First-principles data

r2SCAN meta-GGA predicts that Zn+V co-substituted AlN in the zinc blende structure (cation site fractions: Zn 33.3%, V 16.7%) (unstressed, disorder represented by a single Al₂₄Zn₁₆V₈N₄₈ quasirandom cell) (remark: not checked against measurements) has an energy relative to the wurtzite-type (B4) structure of 9.1 meV per formula unit.
r2SCAN meta-GGA predicts that layered hexagonal ZnO doped with 8.33 cat% Mg, held flat (unstressed, disorder represented by a single Zn₄₄Mg₄O₄₈ quasirandom cell) (remark: not checked against measurements) has an energy relative to the wurtzite-type (B4) structure of 103.3 meV per formula unit.
DFT (PBEsol) predicts that rock salt Ga0.75Sc0.25N with In on 12.5% of the cation sites (stress-free, one quasi-random Ga30Sc12In6N48 cell) (remark: the same calculation in r2SCAN+rVV10 missed its lab check) has an energy relative to the wurtzite-type (B4) structure of 421.8 meV per formula unit.
r2SCAN+rVV10 predicts that ZB Al₀.₈₃Sc₀.₁₇N containing 4.17% lanthanum (cation basis) (unstressed, disorder represented by a single Al₃₈Sc₈La₂N₄₈ quasirandom cell) (remark: not checked against measurements) has an energy relative to the wurtzite-type (B4) structure of 77.4 meV per formula unit.
DFT-LDA predicts that rs-ZnO with 8.33 cation% Be (unstressed, disorder represented by a single Zn₄₄Be₄O₄₈ quasirandom cell) (remark: the same calculation in r2SCAN+rVV10 missed its lab check) has an energy relative to the wurtzite-type (B4) structure of 279.0 meV per formula unit.
DFT-LDA gives Zn+Hf co-substituted GaN in the zinc blende structure (cation site fractions: Zn 25%, Hf 25%) (unstressed, disorder represented by a single Ga₂₄Zn₁₂Hf₁₂N₄₈ quasirandom cell) (remark: not checked against measurements) an energy relative to the wurtzite-type (B4) structure of 24.8 meV per formula unit.
r2SCAN+rVV10 predicts that layered hexagonal (held flat) Al0.83Sc0.17N with Ga on 16.7% of the cation sites (stress-free, one quasi-random Al32Sc8Ga8N48 cell) (remark: not checked against measurements) has an energy relative to the wurtzite-type (B4) structure of 204.0 meV per formula unit.
DFT-LDA predicts that zinc blende AlN with Dy on 4.17% of the cation sites (stress-free, one quasi-random Al46Dy2N48 cell) (remark: not checked against measurements) has an energy relative to the wurtzite-type (B4) structure of 51.5 meV per formula unit.